* TaV2 Laves phase (space group #227), r2SCAN-optimized geometry: r2SCAN with spin–orbit coupling + Boltzmann transport with a constant mean free path (remark: the same calculation in r2SCAN missed its lab check) initial slope dρ_H/dB of the ordinary Hall resistivity at 295 K (negative if electron-like) 1.99 ×10⁻¹⁰ m³/C
* LaPd2As2 (space group #139), r2SCAN-optimized geometry: r2SCAN + Boltzmann transport with a constant mean free path (remark: this method missed its lab check) low-field ordinary Hall constant at 295 K for a field applied along the a direction (positive if hole-like) 4.07 ×10⁻¹⁰ m³/C, normal Hall coefficient at 295 K in a weak magnetic field parallel to c (negative for n-type conduction) 2.11 ×10⁻¹⁰ m³/C, direction-averaged ordinary low-field Hall coefficient R_H at 295 K (negative for electrons) 3.42 ×10⁻¹⁰ m³/C
* ScIr3B (space group #221), r2SCAN-optimized geometry: PBEsol + Boltzmann transport with a constant mean free path (remark: the same calculation in r2SCAN missed its lab check) initial slope dρ_H/dB of the ordinary Hall resistivity at 295 K (negative if electron-like) 0.463 ×10⁻¹⁰ m³/C
* CuBe (space group Pm-3m), r2SCAN structure: HSE06 + Boltzmann transport with a constant mean free path (remark: the same calculation in r2SCAN missed its lab check) initial slope dρ_H/dB of the ordinary Hall resistivity at 295 K (negative if electron-like) 0.452 ×10⁻¹⁰ m³/C
* La3MgBi5 (space group #193), r2SCAN-optimized geometry: LAK + Boltzmann transport with a constant relaxation time (remark: the same calculation in r2SCAN missed its lab check on Hall coefficients for a constant mean free path; without dispersion, so weakly bound layers or chains may lie too far apart; a component's sign depends on the scattering that is assumed) low-field ordinary Hall constant at 295 K for a field applied along the a direction (positive if hole-like) 1.54 ×10⁻¹⁰ m³/C, normal Hall coefficient at 295 K in a weak magnetic field parallel to c (negative for n-type conduction) 28.5 ×10⁻¹⁰ m³/C, direction-averaged ordinary low-field Hall coefficient R_H at 295 K (negative for electrons) 10.5 ×10⁻¹⁰ m³/C
* BaOs4Sb12 (space group #204), r2SCAN-optimized geometry: HSE06 + Boltzmann transport with a constant relaxation time (remark: the same calculation in r2SCAN missed its lab check on Hall coefficients for a constant mean free path) initial slope dρ_H/dB of the ordinary Hall resistivity at 295 K (negative if electron-like) 4.62 ×10⁻¹⁰ m³/C
* ScCu2 (space group #139), r2SCAN-optimized geometry: PBEsol + Boltzmann transport with a constant relaxation time (remark: the same calculation in r2SCAN missed its lab check on Hall coefficients for a constant mean free path) low-field ordinary Hall constant at 295 K for a field applied along the a direction (positive if hole-like) -2.48 ×10⁻¹⁰ m³/C, normal Hall coefficient at 295 K in a weak magnetic field parallel to c (negative for n-type conduction) 1.22 ×10⁻¹⁰ m³/C, direction-averaged ordinary low-field Hall coefficient R_H at 295 K (negative for electrons) -1.25 ×10⁻¹⁰ m³/C
* Ti2Be17 (space group #166), r2SCAN-optimized geometry: r2SCAN + Boltzmann transport with a constant relaxation time (remark: this method missed its lab check on Hall coefficients for a constant mean free path) low-field ordinary Hall constant at 295 K for a field applied along the a direction (positive if hole-like) 3.73 ×10⁻¹⁰ m³/C, normal Hall coefficient at 295 K in a weak magnetic field parallel to c (negative for n-type conduction) 1.04 ×10⁻¹⁰ m³/C, direction-averaged ordinary low-field Hall coefficient R_H at 295 K (negative for electrons) 2.83 ×10⁻¹⁰ m³/C